Computed values

At the r2SCAN+D3(BJ) level, C16H10ZnN4S4 (space group C2) (ε_biax = +1% in the (010) plane) (remark: doubtful: the result may have an error that comes from the set-up or the analysis) shows an electron effective mass of 2.81 m_e.

According to WC, Sr2BiNbO6 (space group C2/m) has an electron effective mass of 0.45 m_e.